crystal & space group & case & method & remark & defect formation enthalpy ΔH_f [eV] \\
\hline
Ti3Al & P63/mmc & neutral N interstitial, 24-atom cell, Al-rich & PBEsol & - & -4.0 \\
GaInScN3 & C2, No. 5 & neutral vacancy on the Ga sublattice (site 1 of 2), 36-atom cell, chemical potentials of the pure elements & r²SCAN+rVV10+SOC & doubtful: it includes the strain energy of another functional's geometry & 5.5 \\
NbSn3TiS10 & P3m1, No. 156 & neutral vacancy on the S sublattice (site 7 of 10), 45-atom cell, chemical potentials of the pure elements & LDA & doubtful: it includes the strain energy of another functional's geometry & 2.0 \\
WPt2Ni2 & C2/m & neutral W vacancy, 30-atom cell, from the pure elements & HSE06 & doubtful: it includes the strain energy of another functional's geometry & 3.6 \\